Computed values

r²SCAN+rVV10 run on Mg3CdO4 (P-43m) finished: density = 4.05 g/cm³, energy above competing phases = 168 meV/atom, cohesive energy = 4.70 eV/atom
DFT (r2SCAN) run on L10 TiIr finished: formation energy = -0.93 eV per atom
DFT (r2SCAN) run on SrAlSi5O2N7 (P1) finished: volume = 12.2 Å³ per atom
DFT-PBEsol run on Ni3B (Pnma), (121) face, without spin polarization finished: work function = 5.16 eV
r²SCAN+rVV10 run on cotunnite-type BaBrCl finished: density = 4.33 g/cm³, energy above competing phases = 82 meV/atom, cohesive energy = 4.42 eV/atom [expt.: BaBrCl (Pnma): density 4.5 g/cm³ (Eu-doped)]
DFT (r2SCAN) run on Cu2SnTeS2 (Imm2) finished: density = 5.36 g/cm³, energy above competing phases = 48 meV/atom, cohesive energy = 3.52 eV/atom
DFT (r2SCAN) run on Hf2Si (I4/mcm), (101) face finished: surface energy = 2.32 J/m²
hybrid DFT (HSE06) run on Na24LaEr7Br48 (P-1) (remark: 4f levels left out) finished: computed band gap = 5.58 eV
RPBE run on CePt2In6Sn (I4/mmm), (105) face finished: surface energy = 0.62 J/m²
r²SCAN+rVV10 run on LiBa4Sb3O12 (Im-3m), (100) face finished: semilocal electron affinity = 1.81 eV, semilocal ionisation energy = 4.30 eV
HSEsol run on Cu2SiTe3 (Cc) finished: formation energy = -0.18 eV per atom
r²SCAN+U run on Ca8La8Fe8RhSn7O48 (P1) finished: shear modulus = 80 GPa, Young's modulus = 208 GPa
hybrid DFT (HSE06) run on Sr2NdBiO6 (P21/c) (remark: 4f levels left out) finished: computed least direct gap = 3.96 eV
DFT (r2SCAN) run on α-MgH2 (P42/mnm), (101) face finished: surface energy = 0.68 J/m²
DFT (r2SCAN) run on MgV11Ga8C4 (C2), without spin polarization finished: computed band gap = 0.00 eV
r²SCAN+rVV10 run on NaSnSbTe3 (P3m1) finished: bulk modulus = 35 GPa
r²SCAN+rVV10 run on Ti8Sn (Cmcm) finished: formation energy = -0.14 eV per atom
r²SCAN+U run on Sr2MnSn2O8 (C2/m) finished: volume = 14.0 Å³ per atom
DFT (r2SCAN) run on TiNb2C2 (C2/c) finished: bulk modulus = 211 GPa
DFT (r2SCAN) run on Heusler Ni2MnGe, (110) face finished: adsorption energy of whole NH3 in r2SCAN = -0.87 eV
DFT (r2SCAN) run on Zr4Co2Cd2In3 (P2/m) finished: largest atomic moment = 0.97 μB, magnetisation = 0.00 T, size of the spin polarisation at Fermi level = 0.00 %, lead of parallel spins over the best other order = -16 meV per magnetic atom
rev-vdW-DF2 run on LaBiOSe2 (P4/nmm) finished: formation energy = -1.80 eV per atom
DFT (r2SCAN) run on ErInTe2 (R-3m) (remark: 4f levels left out) finished: computed band gap = 0.21 eV
DFT (r2SCAN) run on HfTaMn (Imma) finished: elongation of the equilibrium shape = 1.01, flatness of the equilibrium shape = 1.02, mean surface energy of the equilibrium shape = 2.324 J/m², formation energy of a 5 nm particle = 0.249 eV per atom, sphericity of the equilibrium shape = 0.97
B3LYP run on Au31GaS16 (R-3m), no spin finished: computed band gap = 2.66 eV
DFT (r2SCAN) run on NiRh3 (Pm-3m), (111) face, without spin polarization finished: work function = 5.16 eV
r²SCAN0 run on Sr7AgZr8(BO3)16 (P-1) finished: computed band gap = 3.03 eV
r²SCAN+rVV10 run on La3CoSn7 (Amm2) finished: formation energy = -0.64 eV per atom
G0W0 with spin-orbit coupling run on LiBaSb (P63/mmc) finished: computed band gap = 1.46 eV
DFT (r2SCAN) run on Sc2TeS (R3m) finished: bulk modulus = 86 GPa
DFT (r2SCAN) run on Lu16MgO24 (R3), without spin polarization finished: formation energy = -3.67 eV per atom
hybrid DFT (HSE06) run on Na2HgF4 (I41/amd) finished: computed band gap = 4.13 eV